[rev-vdW-DF2//r2SCAN+rVV10] Cu (111), bare, reaction [C4H9O3P]H* + Hf(NEtMe)4 → [C4H9O3P]Hf(NEtMe)3* + HNEtMe (Hf(NEtMe)4 = tetrakis(ethylmethylamido)hafnium) at a full inhibitor layer of butylphosphonic acid (bound by BuPO3H2 → PC4H10O3* + ½ H2; 5.4 per nm²), less one molecule per cell,, 1.48 nm² cell (remark: not checked against measurements; a chelated product may be lower; a product has no bond to the surface, and might desorb; the reference layer relaxed to a lower form): energy of the adsorbed products relative to the separated reactants = -0.01 eV